- PbB₂ZrS₆ (space group R-3): DFT (r2SCAN) calculated band gap 1.4 eV